{"compound": "a-InGaZnO₄ at a low density of 4.75 g/cm³", "system": "Ga atom (bonded to 4 O; 3.92 Å from the defect) at an O vacancy holding one H (charge -1; as H on metal; the missing O was bonded to 1 Ga and 3 Zn; nearest metals Ga at 1.7 Å, Zn at 1.8 Å, Zn at 2.1 Å, Ga at 3.7 Å and In at 3.7 Å)", "method": "LAK on r2SCAN geometries", "remark": "such values missed their lab check; a learned potential made the glass; it may ionize in a larger cell; metals trap two of the electrons, and in HSE06 such forms are almost never as stable as charge +1", "⁷¹Ga quadrupole coupling C_Q (eQV_zz/h) [MHz]": 14.1}